RPBE predicts that diffusive transport of N in a bulk bcc Mo matrix (remark: the same calculation in r2SCAN missed its lab check) has an energy of the substitutional N above the most stable state of N there of 0.87 eV and an energy of the interstitial N above the most stable state of N there of 0.00 eV.